Simulation summary

Compound & Case & Functional & Remark & Ru 3d chemical shift with respect to RuO$_4$ vapour (solid's binding energy from the Fermi level, vapour's from the vacuum level) [eV] \\
\hline
amorphous HfO2 between Ru(0001) electrodes & mean line of the regular Ru atoms inside the electrode in a stack & r²SCAN ΔSCF & one small model of the interface; the stack has a lower, rebuilt form & -15.14 \\